Computed values

crystal; space group; method; ΔEf [eV atom⁻¹]
Ru2IrZn6Pd3; Cmmm; PET-MAD-S 1.6 (machine-learned potential); -0.32